DFT results

Q: What does PW91 give for AuIn3 (space group C2/m, monoclinic) (under biaxial strain of -2.25% in the (001) plane)?
A: The volume per atom is 25.0 Å³/atom.

Task: estimate the PBE+D3(BJ) result for InBNP (space group P-6m2, hexagonal) (remark: without LO-TO splitting).
Answer: highest Γ-point phonon frequency 726 cm-1